Simulation summary

Si(111) with a monolayer of H (one on each outermost Si atom), etch step (*Si)3Si• + COF2(g) → (*Si)3SiF + COF(g) (the dangling bond taking F from COF2), periodic slab with a lateral area of 1.15 nm² by transition-state theory on r²SCAN+rVV10 (remark: this method missed its lab check on barriers; a lower path may exist; semilocal DFT tends to lower or remove radicals' barriers) => log10(r/s⁻¹) for barrier crossing per vacant site from the gas at 1 Torr and 25 °C -12.0, log10(r/s⁻¹) for barrier crossing per vacant site from the gas at 1 Torr and 250 °C -5.6, log10(r/s⁻¹) for barrier crossing per vacant site from the gas at 1 Torr and 600 °C -1.9, log₁₀ of the surface reaction rate constant k (s⁻¹) from the adsorbed state at 25 °C -4.2, log₁₀ of the surface reaction rate constant k (s⁻¹) from the adsorbed state at 250 °C 3.2
α-cristobalite SiO2(101) with 4.9 single silanols per nm², reaction O-HfI3* + H2S → O-HfI2(SH)* + HI (co-reactant's ligand exchange; following O-H* + HfI4 → O-HfI3* + HI; the grafted Hf is bonded to one O and one OH of the surface), 1.63 nm² cell by transition-state theory on ωB97M-V//r²SCAN+rVV10 (remark: r2SCAN+rVV10 missed its lab check on barriers; the products lie above the transition state) => log10(rate/s⁻¹) per free site from the gas at 1 Torr, 100 °C -7.4, log10(rate/s⁻¹) per free site from the gas at 1 Torr, 200 °C -5.6, log10(rate/s⁻¹) per free site from the gas at 1 Torr, 300 °C -4.4, log10(rate/s⁻¹) per free site from the gas at 1 Torr, 400 °C -3.5, log10 k (s⁻¹) for barrier crossing from the adsorbed state, 100 °C -2.9, log10 k (s⁻¹) for barrier crossing from the adsorbed state, 200 °C 0.1
bare α-MoO3(010), ligand transfer O* + SF4 → O-SF3* + F*, which hands F to a top Mo atom (originally bonded to 6 O), 1.29 nm² cell by transition-state theory on RPBE//r²SCAN+rVV10 (remark: not checked against measurements; a lower path may exist; the slab may be too thin) => log10(rate/s⁻¹) per free site, from the gas at 1 Torr and 150 °C -16.5, log10(rate/s⁻¹) per free site, from the gas at 1 Torr and 250 °C -13.3, log10(rate/s⁻¹) per free site, from the gas at 1 Torr and 350 °C -11.0
Ge(110) with H termination away from the reaction site, reaction SbH3(g) → SbH2* + H* (dissociative adsorption) at two bonded surface atoms (bare Ge and bare Ge), 1.36 nm² slab cell by transition-state theory on rev-vdW-DF2//r²SCAN+rVV10 (remark: r2SCAN+rVV10 missed its lab check on barriers) => log10(rate/s⁻¹) per free site from the gas at 1 Torr, 300 °C 1.2, log10(rate/s⁻¹) per free site from the gas at 1 Torr, 400 °C 1.3, log10(rate/s⁻¹) per free site from the gas at 1 Torr, 500 °C 1.5, log10 k (s⁻¹) for barrier crossing from the adsorbed state, 300 °C 7.8, log10 k (s⁻¹) for barrier crossing from the adsorbed state, 400 °C 8.5, log10 k (s⁻¹) for barrier crossing from the adsorbed state, 500 °C 9.0
GaN(10-10), with one F on each top Ga and one H on each top N, etch step *NH + HBr(g) → Br (on 1 Ga) + *NH-H (HBr splitting its H-Br bond), 0.99 nm² cell by transition-state theory on r²SCAN+rVV10 (remark: not checked against measurements) => log10(r/s⁻¹) for barrier crossing per vacant site from the gas at 1 Torr and 25 °C -20.5, log10(r/s⁻¹) for barrier crossing per vacant site from the gas at 1 Torr and 250 °C -10.7, log10(r/s⁻¹) for barrier crossing per vacant site from the gas at 1 Torr and 600 °C -5.4, log₁₀ of the surface reaction rate constant k (s⁻¹) from the adsorbed state at 25 °C -18.9, log₁₀ of the surface reaction rate constant k (s⁻¹) from the adsorbed state at 250 °C -5.8, log₁₀ of the surface reaction rate constant k (s⁻¹) from the adsorbed state at 600 °C 1.1
Si0.5Ge0.5(100)-(2×1), with one F on each dimer atom, etch step (*Ge)(*Si)SiF2 + HF(g) → (*Si)SiF3 + *GeH (HF breaking the Si-Ge back bond; once the site has reacted with 1 F2), at a site where one Si atom starts bonded to F at 1.59, F at 1.59, Si at 2.34, Ge at 2.38 Å, 1.22 nm² cell by transition-state theory on ωB97M-V//r²SCAN+rVV10 (remark: r2SCAN+rVV10 missed its lab check on barriers; one random arrangement of the alloy) => log10(rate/s⁻¹) per free site, from the gas at 1 Torr and 25 °C -15.6, log10(rate/s⁻¹) per free site, from the gas at 1 Torr and 250 °C -8.0, log10(rate/s⁻¹) per free site, from the gas at 1 Torr and 600 °C -3.8, log10 k (k in s⁻¹) at 25 °C, starting from the adsorbed state -13.6, log10 k (k in s⁻¹) at 250 °C, starting from the adsorbed state -2.6, log10 k (k in s⁻¹) at 600 °C, starting from the adsorbed state 3.2
hydroxylated (0001) surface of α-Al2O3 with a bridging OH density of 15.3 nm⁻², reaction (O)2AlMe* + H2O → (O)2Al(OH)* + CH4 (co-reactant's ligand exchange; following O-H* + AlMe3 → O-AlMe2* + CH4 and then O-H* + O-AlMe2* → (O)2AlMe* + CH4; the grafted Al is bonded to one Al, two O and one OH of the surface), 1.37 nm² slab cell by transition-state theory on r²SCAN+rVV10 (remark: this method missed its lab check on barriers; a higher saddle may lie on the way) => log10(rate/s⁻¹) per free site from the gas at 1 Torr, 100 °C -4.9, log10(rate/s⁻¹) per free site from the gas at 1 Torr, 200 °C -3.5, log10(rate/s⁻¹) per free site from the gas at 1 Torr, 300 °C -2.6, log10(rate/s⁻¹) per free site from the gas at 1 Torr, 400 °C -2.0, log10 k (s⁻¹) for barrier crossing from the adsorbed state, 100 °C -3.1, log10 k (s⁻¹) for barrier crossing from the adsorbed state, 200 °C 0.0
clean a-InGaZnO4, etch step *Zn + *OH + HF(g) → *Zn-F + H2O(g) (HF turning OH into H2O, with its F going to Zn; once the site has reacted with 1 HF), lateral cell area of 1.16 nm² by transition-state theory on rev-vdW-DF2//r²SCAN+rVV10 (remark: not checked against measurements; a barrierless path may exist; one patch of a glass that a learned potential made; the products lie above the transition state; the saddle may be that of another motion) => log10(rate/s⁻¹) per free site, from the gas at 1 Torr and 25 °C 0.5, log10(rate/s⁻¹) per free site, from the gas at 1 Torr and 250 °C 1.3, log10(rate/s⁻¹) per free site, from the gas at 1 Torr and 600 °C 1.8, log10 of the rate constant (s⁻¹) from an intermediate at 25 °C 6.8, log10 of the rate constant (s⁻¹) from an intermediate at 250 °C 9.2
ZnF2(110) surface, ligand transfer F* + SiCl4 → Cl* + SiFCl3, which hands Cl to a top Zn atom (originally bonded to 5 F), lateral cell area of 1.65 nm² by transition-state theory on ωB97M-V//r²SCAN+rVV10 (remark: r2SCAN+rVV10 missed its lab check on barriers) => log10(rate/s⁻¹) per free site, from the gas at 1 Torr and 150 °C 2.0, log10(rate/s⁻¹) per free site, from the gas at 1 Torr and 250 °C 1.8, log10(rate/s⁻¹) per free site, from the gas at 1 Torr and 350 °C 1.7, log10 k (k in s⁻¹) at 150 °C, starting from the adsorbed state 5.0, log10 k (k in s⁻¹) at 250 °C, starting from the adsorbed state 6.4, log10 k (k in s⁻¹) at 350 °C, starting from the adsorbed state 7.3
bare (111)B face of GaAs reconstructed with 2×2 periodicity, reaction H2(g) → H* + H* (dissociative adsorption) at two atoms of one trimer (bare As and bare As), 1.66 nm² slab cell by transition-state theory on HSE06-D3(BJ)//r²SCAN+rVV10 (remark: r2SCAN+rVV10 missed its lab check on barriers) => log10(rate/s⁻¹) per free site from the gas at 1 Torr, 400 °C -11.1, log10(rate/s⁻¹) per free site from the gas at 1 Torr, 550 °C -8.3, log10(rate/s⁻¹) per free site from the gas at 1 Torr, 700 °C -6.3
fluorine-terminated m-HfO2(-111) with a F surface density of 18.3 nm⁻², ligand transfer F* + BCl3 → Cl* + BFCl2, which hands Cl to a top Hf atom (originally bonded to 5 F and 3 O; already with 1 Cl in place of as many F), lateral cell area of 1.31 nm² by transition-state theory on ωB97M-V//r²SCAN+rVV10 (remark: r2SCAN+rVV10 missed its lab check on barriers; a lower path may exist; a surface atom is also pulled from its site; the starting surface has a lower form; the surface is metastable, as it has a lower form) => log10(rate/s⁻¹) per free site, from the gas at 1 Torr and 150 °C -7.3, log10(rate/s⁻¹) per free site, from the gas at 1 Torr and 250 °C -5.7, log10(rate/s⁻¹) per free site, from the gas at 1 Torr and 350 °C -4.6, log10 k (k in s⁻¹) at 150 °C, starting from the adsorbed state -1.4, log10 k (k in s⁻¹) at 250 °C, starting from the adsorbed state 1.0, log10 k (k in s⁻¹) at 350 °C, starting from the adsorbed state 2.7
otherwise hydrogen-covered (000-1) face of 4H-SiC, reaction H(g) + SiH2Cl* → SiH2* + HCl(g) (abstraction by a radical) at a surface C atom, next to one H-capped C atom, supercell area 0.98 nm² by transition-state theory on r²SCAN+rVV10 (remark: this method missed its lab check on barriers) => log10(r/s⁻¹) per free site from the gas at 1 Torr and 1100 °C 3.9, log10(r/s⁻¹) per free site from the gas at 1 Torr and 1350 °C 4.2, log10(r/s⁻¹) per free site from the gas at 1 Torr and 1600 °C 4.4